Simulation summary

- SrGa2H2 [P-3m1], Zr substituting for Sr (Zr_Sr), site fraction 1/8: PBE ΔE_sub 2.61 eV